Computed values

r²SCAN predicts that Al₂GeO₄ (Ama2) has a shortest Al–O bond length of 1.70 Å and a shortest Ge–O bond length of 1.92 Å.
r²SCAN+U gives potassium tetrafluoromanganate(III) (P2₁/c) (for T = 300 K) a single-grain lattice thermal conductivity κl (a axis, 100 nm grain) of 0.81 W m-1 K-1, a grain-interior phonon thermal conductivity parallel to b at 100 nm grain size of 1.3 W m-1 K-1 and an intragranular κ_lat along the c axis (grain size 100 nm) of 1.4 W m-1 K-1.
HSE06+SOC predicts that holes in CaMo₂O₇ (P2₁) (remark: The holes are so heavy that they may hop rather than move in bands, which the calculation assumes) has a peak thermoelectric power factor per relaxation time at 300 K of 1.4 ×10¹⁰ W/(m K² s), a peak thermoelectric power factor per relaxation time at 600 K of 1.5 ×10¹⁰ W/(m K² s) and a peak thermoelectric power factor per relaxation time at 900 K of 1.7 ×10¹⁰ W/(m K² s).
r²SCAN+U gives La2CoFeO6 (R-3) (remark: without LO-TO splitting) a maximum zone-center phonon frequency (no LO-TO splitting) of 676 cm⁻¹.
r²SCAN predicts that BaSrCu2O4 (Amm2) has a cv at 298 K of 0.409 J/(g K).
r²SCAN+U+rVV10 gives CoSb₂S₂O₄F₁₂ (P1̄) a maximum phonon frequency of 1331 cm⁻¹, a frequency of the highest longitudinal optical (LO) mode at the Γ point of 1331 cm⁻¹, a first moment of the normalized phonon density of states of 336 cm⁻¹, a Debye temperature from the mean phonon frequency of 645 K, a largest gap in the phonon spectrum of 423 cm⁻¹ and a ZPE of 62.5 meV per atom.
r²SCAN+SOC gives electron carriers in scandium vanadate (P2/c) a peak thermoelectric power factor per relaxation time at 300 K of 16 ×10¹⁰ W/(m K² s), a peak thermoelectric power factor per relaxation time at 600 K of 27 ×10¹⁰ W/(m K² s) and a peak thermoelectric power factor per relaxation time at 900 K of 30 ×10¹⁰ W/(m K² s).
r²SCAN gives vanadium monosulfide (Cmcm) a root-mean-square displacement of V along one axis at 298 K of 0.075 Å and a root-mean-square displacement of S along one axis at 298 K of 0.071 Å.
r²SCAN+U gives MnCO3 (P2/c) a root-mean-square displacement of Mn along one axis at 298 K of 0.088 Å, a root-mean-square displacement of C along one axis at 298 K of 0.082 Å and a root-mean-square displacement of O along one axis at 298 K of 0.105 Å.
r²SCAN predicts that Sr₂ZnRhO₆ (P2₁/c) (remark: without LO-TO splitting) has a maximum zone-center phonon frequency (no LO-TO splitting) of 696 cm⁻¹.
r²SCAN+SOC gives Nd₂BiN (P4/nmm) (remark: The undoped crystal's own electrons and holes change the coefficient by 10 μV/K or more up to 10²⁰ per cm³ at 300 K, up to 10²¹ at 600 K and up to 10²¹ at 900 K, and the second set's often at heavier doping and lower temperature too. Those values, of which some even have their sign reversed, hang on the overlap, and on giving electrons and holes the same relaxation time. r2SCAN can close a real gap. In the DFT code and without spin-orbit coupling, HSE06 gives these bands no gap) an undoped Seebeck coefficient at 300 K in the density-of-states scattering model of -6 μV K⁻¹, an undoped Seebeck coefficient at 600 K in the density-of-states scattering model of -4 μV K⁻¹ and an undoped Seebeck coefficient at 900 K in the density-of-states scattering model of -6 μV K⁻¹.
r²SCAN+U gives Ge₂V₂O₇ (C2/c) a formation energy relative to the convex hull of 58 meV per atom and a mass per unit volume of 4.26 g/cm^3.